Calculated properties

MnRh<sub>3</sub>Sc<sub>2</sub> (space group No. 164), (11-20) surface, 8.8 Å thick film
functional: PET-OMat-S (machine-learned potential)
surface formation energy: 1.64 J/m^2

IrTe<sub>6</sub>V<sub>2</sub> (space group No. 12), (010) surface, 4.0 Å thick film
functional: GGA-PBEsol
surface formation energy: 0.71 J/m^2

Ag<sub>2</sub>HgSe<sub>3</sub>SiTe (space group No. 8), (010) surface, 16.7 Å thick film
functional: HSE
surface formation energy: 0.21 J/m^2

La<sub>2</sub>N<sub>4</sub>W (space group No. 70), (001) surface, 16.4 Å thick film
functional: GGA-PBEsol
surface formation energy: 0.98 J/m^2

ordered Ta<sub>0.8</sub>Nb<sub>0.2</sub>W (space group No. 123), (101) surface, 9.4 Å thick film
functional: PET-MAD-S 1.6 (machine-learned potential)
surface formation energy: 3.46 J/m^2

CrMoTa<sub>4</sub> (space group No. 123), (110) surface, 8.9 Å thick film
functional: GGA-PBEsol
surface formation energy: 2.77 J/m^2

MgSb<sub>2</sub>Sr<sub>2</sub> (space group No. 36), (100) surface, 9.5 Å thick film
functional: GGA-PBEsol
surface formation energy: 0.80 J/m^2

CHf<sub>3</sub>N<sub>2</sub>Nb (space group No. 44), (010) surface, 9.0 Å thick film
functional: GAM
remark: doubtful: it includes the strain energy of another functional's geometry
surface formation energy: 1.33 J/m^2

AlB2-type scandium diboride (space group No. 191), (10-11) surface, 4.3 Å thick film
functional: vdW-DF3-opt2
remark: doubtful: it includes the strain energy of another functional's geometry
surface formation energy: 2.73 J/m^2

IrPt<sub>4</sub>Sc<sub>5</sub> (space group No. 123), (101) surface, 12.8 Å thick film
functional: r²SCAN
surface formation energy: 1.93 J/m^2

BPd<sub>2</sub> (space group No. 58), (010) surface, 12.7 Å thick film
functional: MACE-MPA-0 (machine-learned potential)
surface formation energy: 1.59 J/m^2

Au<sub>3</sub>CuPd<sub>2</sub>Sn<sub>6</sub> (space group No. 12), (110) surface, 4.1 Å thick film
functional: PET-OMat-S (machine-learned potential)
surface formation energy: 0.59 J/m^2

WPtNi2 (space group I-4m2), (100) surface, 3.6 Å film
functional: vdW-DF3-opt1
remark: doubtful: it includes the strain energy of another functional's geometry
surface formation energy: 2.84 J/m^2

CrNb (space group No. 221), (110) surface, 4.3 Å thick film
functional: GGA-PBEsol
surface formation energy: 2.72 J/m^2

magnesium germanium nitride (space group No. 122), (110) surface, 10.0 Å thick film
functional: revTPSS
remark: doubtful: it includes the strain energy of another functional's geometry
surface formation energy: 1.83 J/m^2

In<sub>2</sub>NTi<sub>6</sub> (space group No. 225), (111) surface, 9.5 Å thick film
functional: GGA-PBEsol
surface formation energy: 1.87 J/m^2

Na5GaGe2 (space group P21/m), (100) surface, 11.1 Å film
functional: HSE
remark: doubtful: it includes the strain energy of another functional's geometry
surface formation energy: 0.35 J/m^2

GeIr (space group No. 62), (110) surface, 6.0 Å thick film
functional: PET-MAD-S 1.6 (machine-learned potential)
surface formation energy: 1.71 J/m^2

ZrTiAs (space group I4/mmm), (100) surface, 7.5 Å film
functional: r2SCAN+SOC
remark: doubtful: it includes the strain energy of another functional's geometry
surface formation energy: 1.98 J/m^2

Au<sub>6</sub>RhZr<sub>2</sub> (space group No. 12), (001) surface, 18.7 Å thick film
functional: GGA-PBEsol
surface formation energy: 1.72 J/m^2

La<sub>4</sub>Sr (space group No. 139), (101) surface, 11.0 Å thick film
functional: optB88-vdW
remark: doubtful: it includes the strain energy of another functional's geometry
surface formation energy: 0.96 J/m^2

ordered In<sub>0.5</sub>Al<sub>0.5</sub>Se (space group No. 2), (100) surface, 4.9 Å thick film
functional: PET-MAD-S 1.6 (machine-learned potential)
remark: doubtful
surface formation energy: 0.15 J/m^2

ScCuOS (space group R-3m), (11-20) surface, 5.4 Å film
functional: MACE-MPA-0+D3(BJ) (machine-learned potential)
surface formation energy: 1.25 J/m^2

ordered Mg<sub>0.5</sub>Cd<sub>0.5</sub>S (space group No. 26), (010) surface, 21.1 Å thick film
functional: LDA (VWN)
remark: doubtful: it includes the strain energy of another functional's geometry
surface formation energy: 0.50 J/m^2